First-principles data

formula & symmetry & case & functional & remark & result \\
\hline
HfNb4MoN6 & R3 & O substituting for N (site 1 of 2), 1 in 24 & DFT-HSE06 & - & density of states within about 0.4 eV of the Fermi level 0.090 states/eV per atom \\
B2 CoAl & Pm-3m, no. 221 & substitutional In impurity at the Al site, substitution level 1/16 & DFT-HSE06 & - & substitution energy 2.46 eV \\
Hf2Au2In & P42/mnm & (101) surface, 10.2 Å film & HISS & - & work function 3.85 eV \\
trigonal Cd3Se2Te & P31m, no. 157 & substitutional Ga impurity at the Cd site (next to 4 Se), substitution level 1/18 & DFT-HSE06 & - & theoretical widest gap near the Fermi level 0.954 eV; theoretical gap between filled and empty levels 0.000 eV \\
orthorhombic Ag2C2N2TeS & Pmn2_1, no. 31 & - & M06-SX & - & theoretical band gap 3.00 eV \\
monoclinic KH3Cu2P2O8F2 & C2/m, no. 12 & - & DFT (LDA) & - & largest spin moment on one atom 0.000 μB \\
orthorhombic SrYAgSTe2(010) & Cmcm, no. 63 & t_film = 7.1 Å & DFT-r2SCAN & - & ionization energy 3.98 eV \\
Zr8Au & I4/mmm & - & EAM (force field) & without LO-TO splitting & highest zone-center phonon frequency 168 cm-1 \\
Sb2SnSe5 & P1 & neutral Se vacancy (site 2 of 5), 32-atom cell & HISS+SOC & - & theoretical widest gap near the Fermi level 2.177 eV; theoretical gap between filled and empty levels 2.177 eV \\
Ti5Cu & Cmmm & Pt substituting for Cu, 1 in 6 & r2SCAN+rVV10 & - & density of states within about 0.4 eV of the Fermi level 1.341 states/eV per atom \\
stannite Cu2ZnGeTe4 & - & substitutional Nb impurity at the Ge site, substitution level 1/5 & HISS & doubtful & theoretical widest gap near the Fermi level 1.254 eV; theoretical gap between filled and empty levels 1.254 eV \\
rhombohedral RuRh2Pd & R-3m, no. 166 & - & DFT-PBEsol & - & volume 13.7 Å³/atom \\
monoclinic TaNb2WS2O6 & Cm, no. 8 & - & rev-vdW-DF2 & - & density of states within about 0.4 eV of the Fermi level 0.413 states/eV per atom; energy of mixing from TaNb2WS8 and TaNb2WO8 in the Imm2 structure 13.33 meV/atom \\
cubic Po4S5O3 & P-43m, no. 215 & - & DFT-r2SCAN & - & density 7.070 g/cm³; mean distance to the nearest neighbour 2.685 Å; lattice constant a 6.259 Å; mean distance from O to its 4 nearest neighbours 2.686 Å; mean distance from S to its 4 nearest neighbours 2.726 Å \\
InSb5Te9 & P1 & neutral Sb interstitial, 30-atom cell, from the pure elements & r2SCAN+D3(BJ) & - & formation energy 2.00 eV \\
orthorhombic TiNbNi & Ima2, no. 46 & - & optB86b-vdW & - & density of states within about 0.2 eV of the Fermi level 1.082 states/eV per atom \\